First-principles data

| compound | symmetry | theory | remark | result |
|---|---|---|---|---|
| MgZnSiO4 | #74 | r2SCAN | without LO-TO splitting | highest zone-center phonon frequency 789 cm⁻¹ |
| Ga2B2AsBi3 | #5 | PBEsol | - | density of states within about 0.4 eV of the Fermi level 0.064 states/eV per atom; shear modulus (Hill average) 40.62 GPa; Young's modulus (Hill average) 100.8 GPa; highest zone-centre vibration of the computed cell 554.0 cm⁻¹; energy of mixing from Ga4AsBi3 and B4AsBi3 in the I-42m structure 56.65 meV/atom; Poisson's ratio (Hill average) 0.240 |
| CuInSb | #69 | LDA | doubtful: it includes the strain energy of another functional's geometry | formation energy 0.09 eV per atom |
| LiZn2GaO4 | I-42m | GW (G₀W₀@HSE06) | - | calculated band gap 4.39 eV |